Calculated properties

An ordered monolayer of the sulfonic acid C18H38O3S (R-SO3H → RSO3* + ½ H2, R = octadecyl) on unmodified platinum (111) (areal density 4.28 nm⁻², 2-molecule supercell) was studied in r2SCAN+rVV10 on rev-vdW-DF2 geometries (remark: not checked against measurements; includes a rearrangement of the surface), where its energy change per molecule on reaction of the gas with the uncoated surface (negative if energy is released) equals -2.26 eV.